Simulation summary

BaRu2O6 (space group Pbam) / HSE06 hybrid DFT / density of states N(E) averaged over approximately E_F ± 0.4 eV 0.485 states/eV per atom
diindium tritelluride (space group No. 1), 2D sheet, 2 layers / DFT-LDA (remark: doubtful) / ionization potential (IP) 5.46 eV
LaCuO3 (space group No. 167), Zn at the Cu position (Zn_Cu), 1 in 8 / PET-OMAD-S (machine-learned potential) / substitution energy -1.17 eV
Hf2SnGeO8 (space group Pmmm), neutral Ge-on-Sn antisite, 48-atom cell, from the pure elements / AM05 (remark: doubtful: it includes the strain energy of another functional's geometry) / E_f 0.09 eV
BaBiSe3 (space group No. 2), neutral Se vacancy (V_Se) (4-fold site), 30-atom cell, from the pure elements / DFT (PBEsol) / E_f 0.52 eV
Au2Cu2SnBi (space group No. 107), Ni at the Au position (Ni_Au) (next to 1 Au, 4 Bi, 4 Cu and 1 Sn), 1 in 10 / HSE06 hybrid DFT / density of states N(E) averaged over approximately E_F ± 0.4 eV 0.284 states/eV per atom
cubic zirconium mononitride, Lu at the Zr position (Lu_Zr), 1 in 27 / rev-vdW-DF2 (remark: doubtful: it includes the strain energy of another functional's geometry) / substitution energy -0.13 eV
In3GaN2As2 (space group No. 35) / HSE06 hybrid DFT / density of states N(E) averaged over approximately E_F ± 0.4 eV 0.097 states/eV per atom
Mg5Zn3O8 (space group No. 6) / r2SCAN meta-GGA (remark: doubtful: it includes the strain energy of another functional's geometry) / ΔH_f -2.44 eV per atom
AlB2-type MgB2 (space group P6/mmm), Sc substituting for Mg, 1 in 24 / r²SCAN+SOC / density of states N(E) averaged over approximately E_F ± 0.4 eV 0.208 states/eV per atom
V4GeSiN2(11-20) (space group No. 187), 4.4 Å film / HSE06 hybrid DFT / theoretical bandgap 0.00 eV
Ag2CuAsS4 (space group No. 82), Au at the Ag position (Au_Ag) (site 1 of 2), 1 in 8 / HSE06 hybrid DFT / theoretical energy separation between the highest filled and lowest empty states 1.404 eV